Cu(111) with adsorbed CH3NH | rev-vdW-DF2 | shortest adsorbate-to-substrate N–Cu bond distance: 1.99 Å | C-H bond length of the adsorbed species: 1.10 Å | C-N bond length of the adsorbed species: 1.48 Å | N-H bond length of the adsorbed species: 1.02 Å